Calculated properties

Compound; Symmetry; System; Method; Remark; Result
(0001) face of beta-Si3N4 carrying 6.0 NH2 sites and 6.0 NH sites per nm²; -; "band of the Si-N stretch of NH2 bonded to Hf and Si (mixed with the motion of the slab's own bonds; 5 modes per cell) at the reacting site before the step N-HfCl3* + NH3 → N-HfCl2(NH2)* + HCl (earlier: HfCl4 binds at N-H and loses Cl as HCl), 1.5 nm² cell"; GGA-PBEsol; "not checked against measurements; rough, from few k-points"; infrared intensity per cell, sum of the two in-plane polarizations 1100 km/mol
amorphous phase of In-Ga-Zn-O with 1:1:2 cation stoichiometry; -; "In atom (with a share of the trapped electrons; neighbours O at 2.13, 2.18, 2.24 and 2.39 Å; nearest metal Ga at 2.73 Å; 1.68 Å from the defect) at an O vacancy (charge 0; the missing O was bonded to 2 In and 1 Ga; nearest metals Ga at 1.5 Å, In at 1.7 Å, In at 2.2 Å, Ga at 3.3 Å and Ga at 3.5 Å)"; LAK on r2SCAN geometries; "such values missed their lab check, which had only other elements; a learned potential made the glass"; "nuclear quadrupole interaction constant C_Q(¹¹⁵In) -237 MHz; electric field gradient asymmetry parameter 0.25"
zinc-blende InP; F-43m; Be on In's site next to Mg on In's site, charge 0, atom: Be with 4 P at 2.16 to 2.21 Å, part of the defect; PBEsol ΔSCF on r2SCAN geometries; "such values missed their lab check, which had only other elements; one k-point can split like atoms by about 0.3 eV"; Be 1s core-level binding energy shift relative to substitutional Be on the In site in charge state -1 0.04 eV
cubic yttrium sesquioxide; Ia-3; pair made of a H interstitial and a H interstitial (H_i–H_i), charge -1, spin 1/2, about C3 symmetry, nucleus: Y with 6 O at 2.29 Å and 1 H at 2.49 Å, 2.49 Å from the atom with the most spin; PBEsol on HSE06 geometries; "this charge is never the stable one; the isotropic part lacks core polarization"; "isotropic hyperfine constant a of yttrium-89 4.99 MHz; anisotropic ⁸⁹Y hyperfine parameter b (A∥ = a + 2b) -0.38 MHz"
Cu₁ on bare anatase TiO2(101); -; -; HSE06//r2SCAN+rVV10; "the same calculation in r2SCAN+rVV10 missed its lab check on barriers; the program warned about an electronic state"; minimum activation energy for surface diffusion by hopping 1.005 eV
c-elemental silicon; -; pair made of a Ni interstitial and substitutional Zn (Ni_i–Zn_Si), charge -1, spin 1/2, about Cs symmetry, nucleus: Si with 4 Si at 2.36 Å, 5.88 Å from the atom with the most spin, mean of 2 alike; HSE; -; "integrated spin magnetization in the atom's Voronoi volume 0.017 electrons; net s-electron spin within the atom's projector augmented-wave sphere 0.002 electrons; atomic p spin population ρp (PAW sphere) 0.006 electrons; d contribution to the site's PAW-sphere spin magnetisation 0.001 electrons"
hydroxylated β-Ga2O3(010) (5.8 terminal OH/nm², 5.8 bridging OH/nm²); -; "surface O atom (bonded to 2 H and Ga; donating 2 H bonds to O; 0.1 Å below the adsorbate-free surface's top heavy atom) beside reacted MoF6 (split into F5MoO (with O from the slab, on Ga) and F (on Ga)), coverage 0.73 per nm²"; r2SCAN on r2SCAN+rVV10 geometries; other products may be lower; "initial-state Bader charge of O (no core hole) -1.38 e; Bader charge of O with the core hole (hole charge included) -0.82 e"
acetylacetone (enol) adsorbed on α-cristobalite SiO2(101) with 4.9 Si-H per nm²; -; coverage 0.61 per nm², reacted: C5H9O2 (with H from the surface, on Si); RPBE-D3//r2SCAN+rVV10; "not checked against measurements; other products may be lower"; adsorption energy of the reacted state relative to the gas-phase molecule (negative if exothermic) -1.17 eV